Crystal, Space group, System, Functional, Remark, Result
ordered CaMg₁.₅Zn₀.₅, R-3m, -, HSEsol, -, computed band-gap energy 0.00 eV
Al₂CuSc₃, P4/mmm, -, SevenNet-l3i5 (machine-learned potential), -, wavenumber of the lowest-lying optical phonon at the Brillouin zone centre (negative if imaginary) 94.80 cm-1
Ca₂NaKF₂Br₄, Amm2, -, SevenNet-0 (machine-learned potential), without LO-TO splitting, highest-frequency Γ mode without LO–TO splitting 397 cm-1
MnRb₂I₄, I4/mmm, -2.25% biaxial strain in the (001) plane, DFT-HSE06, -, ε⊥ (normal to the (001) plane) 1.667 %
BaRhCoP2, I-4m2, -, PBEsol+SOC, -, electronic DOS in a window of about ±0.2 eV centered on the Fermi energy 0.863 states/eV per atom
MgPt4PdSb, P4/mmm, -, DFT-HSE06, -, C33 244.8 GPa; C44 86.08 GPa; Hill-averaged Poisson ratio 0.321; polycrystalline longitudinal sound velocity 4.373 km s⁻¹; polycrystalline shear wave velocity 2.246 km s⁻¹; Debye characteristic temperature from elastic data 292.5 K
ZnGaIrCa, R3m, -, DFT-r2SCAN, -, E_f -0.46 eV/atom
BaPb2Te3, P-3m1, -, revTPSS, -, E_f -0.87 eV/atom
Co₄WMoHf₆, I4/mmm, -, DFT-r2SCAN, without LO-TO splitting, highest-frequency Γ mode without LO–TO splitting 206 cm-1
Ti2RhPtPb2, P-6m2, on the lattice of Ti2RhPtAl2, DFT-r2SCAN, -, electronic DOS in a window of about ±0.2 eV centered on the Fermi energy 0.576 states/eV per atom
ScMo2Si2, P4/mbm, -, DFT-HSE06, -, computed band-gap energy 0.00 eV
LiBO₂, I-42d, -, DFT-PBEsol, -, wavenumber of the lowest-lying optical phonon at the Brillouin zone centre (negative if imaginary) 303.9 cm-1; mean κ_lat (T = 300 K) 32.97 W m-1 K-1; lattice thermal conductivity κ⊥ (normal to c) at 300 K 32.23 W m-1 K-1; lattice thermal conductivity parallel to c (300 K) 34.44 W m-1 K-1; average lattice thermal conductivity of the isotopically pure crystal at 300 K 34.02 W m-1 K-1
InBNP, P3m1, -, DFT-r2SCAN, doubtful: the gap is so narrow that the bands may be crossed or inverted, computed band-gap energy 0.11 eV
GaCuSeS, I2₁2₁2₁, -, DFT-HSE06, -, average volume per atom 20.5 Å³/atom
CrTe2, Cmcm, -, rVV10, -, maximum spin magnetic moment on a single atom 2.241 Bohr magnetons
Zn₄SSe₂Te, I-42m, -, PET-OMAD-S (machine-learned potential), -, bulk elastic modulus 61 GPa